Compound & Space group & Functional & Result \\
\hline
Ti2Ni5Pd & I4/mmm & PET-OMat-S (machine-learned potential) & G_H 90.71 GPa; Young's modulus (Voigt–Reuss–Hill average) 234.8 GPa; maximum zone-centre vibrational frequency of the computational cell 282.5 cm^-1; formation energy referenced to the Pm-3m phases of TiNi3 and TiPd3 30.27 meV/atom; Poisson's ratio ν_H in the Hill approximation 0.294; polycrystalline longitudinal sound velocity 6.098 km s⁻¹ \\
HgZn4Te5 & R3m & Stillinger-Weber (force field) & G_H 18.71 GPa; Young's modulus (Voigt–Reuss–Hill average) 49.87 GPa; c11 78.78 GPa; c12 37.88 GPa; c13 34.43 GPa; c33 76.10 GPa \\
Cs3KTe2 & P-4m2 & PET-OMAD-S (machine-learned potential) & G_H 3.88 GPa; Young's modulus (Voigt–Reuss–Hill average) 10.46 GPa; c11 16.01 GPa; c12 10.16 GPa; c13 8.20 GPa; c33 17.58 GPa \\
V6PtSi & Pm-3 & DFT-LDA & G_H 110.2 GPa; Young's modulus (Voigt–Reuss–Hill average) 286.4 GPa; c11 406.4 GPa; c12 154.5 GPa; c44 100.8 GPa; Poisson's ratio ν_H in the Hill approximation 0.300 \\
Mg6CuGa2 & P-62m & PET-OMat-S (machine-learned potential) & G_H 26.69 GPa; Young's modulus (Voigt–Reuss–Hill average) 67.88 GPa; c11 94.14 GPa; c12 33.18 GPa; c13 30.40 GPa; c33 73.48 GPa \\
AlVO4 (aluminum vanadate) & F-43m & DFT (PBEsol) & G_H 22.47 GPa; Young's modulus (Voigt–Reuss–Hill average) 62.60 GPa; c11 115.9 GPa; c12 87.99 GPa; c44 30.93 GPa \\
TiIr & Cmcm & PET-OMat-S (machine-learned potential) & G_H 77.61 GPa; Young's modulus (Voigt–Reuss–Hill average) 207.9 GPa; Poisson's ratio ν_H in the Hill approximation 0.340; polycrystalline longitudinal sound velocity 4.917 km s⁻¹; transverse wave speed c_T in a polycrystalline solid 2.423 km s⁻¹; θ_D^el 327.8 K \\
ordered Cd0.6Zn0.2Hg0.2Se0.6Te0.4 & Cm & Stillinger-Weber (force field) & G_H 24.11 GPa; Young's modulus (Voigt–Reuss–Hill average) 62.55 GPa; maximum zone-centre vibrational frequency of the computational cell 297.1 cm^-1; formation energy referenced to the Cm phases of Cd3Zn2Se3Te2 and Cd3Hg2Se3Te2 1.993 meV/atom; Poisson's ratio ν_H in the Hill approximation 0.297; polycrystalline longitudinal sound velocity 3.645 km s⁻¹ \\
In4Al2PN5 & P3m1 & PET-MAD-S 1.6 (machine-learned potential) & G_H 54.74 GPa; Young's modulus (Voigt–Reuss–Hill average) 144.4 GPa; c11 192.7 GPa; c12 95.98 GPa; c13 89.54 GPa; c33 271.3 GPa \\
GaAsTe2 & R-3m & PET-OMat-S (machine-learned potential) & G_H 25.79 GPa; Young's modulus (Voigt–Reuss–Hill average) 65.13 GPa; c11 86.44 GPa; c12 24.74 GPa; c13 35.11 GPa; c33 54.78 GPa \\
ordered In0.2Ga0.4Al0.4P & I-4m2 & PET-OMat-S (machine-learned potential) & G_H 43.83 GPa; Young's modulus (Voigt–Reuss–Hill average) 110.0 GPa; c11 141.0 GPa; c12 28.63 GPa; c13 54.45 GPa; c33 115.2 GPa \\
Hf2ZnCu & P4/mmm & PET-OMAD-S (machine-learned potential) & G_H 35.88 GPa; Young's modulus (Voigt–Reuss–Hill average) 98.02 GPa; c11 143.5 GPa; c12 110.4 GPa; c13 113.3 GPa; c33 137.1 GPa \\